First-principles data

| Formula | Space group | Method | Result |
|---|---|---|---|
| RbKMnF4 | I4mm | r2SCAN+U | closest Mn–F contact distance 2.10 Å; closest Rb–F contact distance 2.68 Å; closest K–F contact distance 2.69 Å |
| triclinic La3Te4O10Cl5 | No. 2 | r²SCAN | closest Te–O contact distance 1.82 Å; closest La–O contact distance 2.34 Å; closest La–Cl contact distance 2.82 Å; closest Te–Cl contact distance 3.25 Å |
| triclinic Ca(AsF6)F | No. 2 | r²SCAN | 4s-projected electron count per As site in the occupied bands 0.6; occupied As 4s band center relative to the valence band maximum -9.13 eV; 4p-projected electron count per As site in the occupied bands 0.9; occupied As 4p band center relative to the valence band maximum -5.40 eV; 2p-projected electron count per F site in the occupied bands 5.6; occupied F 2p band center relative to the valence band maximum -2.18 eV |
| orthorhombic C3H7NO4 | No. 33 | r2SCAN+rVV10 | average electron effective mass 4.50 m_0 |
| Th2Mn2Ge2C | C2/m | r²SCAN | 6d-projected electron count per Th site in the occupied bands 2.7; 5f-projected electron count per Th site in the occupied bands 0.5; mean energy of the filled thorium 5f states measured from the Fermi level -1.91 eV; 3d-projected electron count per Mn site in the occupied bands 5.6; mean energy of the filled manganese 3d states measured from the Fermi level -2.90 eV; 4s-projected electron count per Ge site in the occupied bands 1.4 |
| monoclinic Hf2Ti4In3 | No. 12 | r²SCAN | density of states at the Fermi level 0.49 per eV per atom |
| tetragonal RhPd2Pt3 | No. 123 | r²SCAN | elastic tensor component C11 373 GPa; elastic tensor component C12 138 GPa; elastic tensor component C13 184 GPa; elastic tensor component C33 284 GPa; elastic tensor component C44 92.7 GPa; elastic tensor component C66 48.4 GPa |
| monoclinic Am4NiCu3 | No. 6 | r²SCAN | average Bader charge of Am 0.87 e; average Bader charge of Ni -0.99 e; average Bader charge of Cu -0.83 e |
| rhombohedral V3Fe3Al2 | No. 160 | r²SCAN | formation energy -0.21 eV atom⁻¹ |
| Ca2YZrAs4 | P2/m | r²SCAN | L* value 67; redness (a*) -4; CIE b* 13; chroma in the CIE L*a*b* colour space 14 |
| tetragonal Sr2Cu4BiSb3 | No. 115 | r²SCAN | average Bader charge of Sr 1.43 e; average Bader charge of Cu -0.14 e; average Bader charge of Bi -0.23 e; average Bader charge of Sb -0.69 e |
| hexagonal TbCuPb | No. 186 | r²SCAN | 5d-projected local density of states at the Fermi level per eV per terbium atom 0.23; 3d-projected local density of states at the Fermi level per eV per copper atom 0.033; 6s-projected local density of states at the Fermi level per eV per lead atom 0.003; 6p-projected local density of states at the Fermi level per eV per lead atom 0.072 |
| Ba2Zn4Al3Sn | P-4m2 | r²SCAN | density of states at the Fermi level 0.40 per eV per atom |
| monoclinic Y2Rh2Ge | No. 15 | r²SCAN | 4d-projected electron count per Y site in the occupied bands 1.9; mean energy of the filled yttrium 4d states measured from the Fermi level -2.50 eV; 4d-projected electron count per Rh site in the occupied bands 8.4; mean energy of the filled rhodium 4d states measured from the Fermi level -2.64 eV; 4s-projected electron count per Ge site in the occupied bands 1.4; mean energy of the filled germanium 4s states measured from the Fermi level -9.30 eV |
| tetragonal RbK2VO4 | No. 121 | r2SCAN shifted to the HSE06 gap | direct-transition absorption onset at α = 1 × 10⁴ cm⁻¹ 5.55 eV; calculated offset of the absorption onset above the band gap 0.11 eV; direct-transition absorption onset at α = 10 × 10⁴ cm⁻¹ 5.66 eV; coefficient of direct absorption for 589 nm light 0.00 per μm; η_max of an ideal 0.5 μm thick solar cell (direct transitions only) 0.0 % |
| BaMgAg2In | I-4m2 | r²SCAN | imaginary dielectric function ε2 (interband only) at 3 eV 6.2; imaginary dielectric function ε2 (interband only) at 5 eV 3.7 |